Calculated properties

Task: estimate the LAK + a wind-force scattering model result for the migration of a lattice Nb atom into a neighboring V_Nb site in columbium [Im$\bar{3}$m, No. 229] (2.86 Å jump with fractional vector 0.5, 0.5, 0.5) (remark: the same calculation in r2SCAN missed its lab check; its sign is often wrong in transition metals).
Answer: K (= Z*$_{w}$·ρ, j ∥ jump direction, negative along the electron flow) 139 μΩ·cm

Task: estimate the r2SCAN result for Sb incorporated on the Si sublattice in quartz (silicon(IV) oxide) [P3$_{2}$21, No. 154] (net spin 0 μB at charge +1 and 1 μB at charge 0).
Answer: ΔQ (+1/0) 5.78 amu^½ Å and largest atomic displacement between the +1 and 0 charge states 0.71 angstrom

Q: What does rev-vdW-DF2 give for the reaction between surface-bound Ta(CH$_{3}$)$_{3}$(NH$_{2}$)Cl$_{2}$ and one hydrogen adatom to give Ta(CH$_{3}$)$_{2}$(NH$_{2}$)Cl$_{2}$ and CH$_{4}$, both adsorbed, on the N-terminated (10$\bar{1}$1) face of epsilon-phase TaN (remark: this method missed its lab check; a bond is so stretched that an adsorbate may be little more than its pieces; a pose with a barely broken bond is lower; the barrier may be far too high, as the path may not begin at the reactant's lowest pose; the path may not begin at the reactant's pose)?
A: The activation energy E$_{a}$ (reference: reactants adsorbed separately) is 1.49 eV.

Q: What does scalar-relativistic r2SCAN give for an isolated pair of neutral Pd and Ba atoms (lowest electronic state found, relative to the separate atoms) (remark: not checked against measurements)?
A: The pair potential V(r) at r = 0.35 Å is 9333.3 eV, the pair potential V(r) at r = 0.4 Å is 6487.5 eV, the pair potential V(r) at r = 0.45 Å is 4688.5 eV, the pair potential V(r) at r = 0.5 Å is 3465.0 eV, the pair potential V(r) at r = 0.6 Å is 1943.8 eV and the pair potential V(r) at r = 0.7 Å is 1127.4 eV.